Calculated properties

orthorhombic PtSiSb₂ (space group Pbcn) / r2SCAN+rVV10 / atomic volume 22 Å3/atom
tetragonal Al₂ZnSrS₅ (space group I4/mcm) / r2SCAN / total magnetic moment per atom 0.0 μB/atom
monoclinic PtSi₂P₄ (space group C2/m), no spin / r2SCAN+rVV10 / atomic volume 19 Å3/atom
triclinic Ti₂GaSiN₅ (space group P1̄) / r2SCAN / mass density 4.62 g/cc / ΔE vs. competing phases 92 meV/atom / atomization energy per atom 5.81 eV/atom
orthorhombic TiPt₂SiS₆ (space group Cmcm) / r2SCAN+rVV10 / mass density 5.75 g/cc / ΔE vs. competing phases 141 meV/atom / atomization energy per atom 4.79 eV/atom / electronic density of states at the Fermi level N(EF) 0.21 per eV per atom
trigonal PoTe₂ (space group P3̄m1) / G0W0 from HSE06 with spin-orbit coupling / signed inversion gap at the G0W0 level (negative when bands are inverted) -0.34 eV / class margin from G₀W₀ quasiparticle energies 0.21 eV
monoclinic Ta₃AlN₆ (space group P2₁/m) / r2SCAN / E_f -1.1 eV/atom
monoclinic AgMoSi₂ (space group C2/m) / r2SCAN / atomic volume 15 Å3/atom